Computed values

AgMoFr$_2$Br$_6$ (Fm$\bar{3}$m, cubic) was studied in r2SCAN, where its unit cell dimension a equals 10.98 Å.